Task: estimate the DFT-PBEsol result for CuKS (space group #63).
Answer: volume per atom 30.1 A^3/atom

Q: What does HISS give for Hf₄N₂PSn (space group #187)?
A: The volume per atom is 15.5 A^3/atom.

Task: estimate the DFT (LDA) result for lead(IV) sulfide (PbS₂) (space group #186) (remark: doubtful: it relaxed to a cell whose proportions differ from the given one's by over 8%).
Answer: volume per atom 22.4 A^3/atom

Q: What does PET-OMAD-S (machine-learned potential) give for ordered Ta₀.₅Nb₀.₅WMo₄ (space group #2)?
A: The volume per atom is 15.7 A^3/atom.